According to HSE06, LaY3Hf2Zr2O14 [C2/m] has a calculated band gap of 4.9 eV. According to r2SCAN, Ba2CuZn [P6_3/mmc] has a lattice constant a of 4.508 Å and a lattice constant c of 17.16 Å. At the r2SCAN level, CsSrSbBr6 [P312] shows a calculated smallest direct gap of 3.447 eV. At the TASK level, the (100) surface of AgAl [P4/nmm] (5.7 Å film) shows a work function of 3.8 eV. At the r2SCAN level, YBiMo2N6 [C2/c] shows a calculated band gap of 1.6 eV. At the LDA level, the (010) face of BiAs3Se6 [P2_1/m] (7.7-Å-thick slab) (remark: doubtful: it includes the strain energy of another functional's geometry) shows a surface energy of 0.4 J/m². At the r2SCAN+SOC level, the point defect Hf_Sc (site 2 of 3) in Sc8C5 [C2/m] (sublattice concentration 1/16) shows a substitution energy of -0.2 eV. According to HSE06, the (001) face of ordered Ga0.2Al0.8N [Immm] (14.4-Å-thick slab) has a calculated smallest direct gap of 2.338 eV.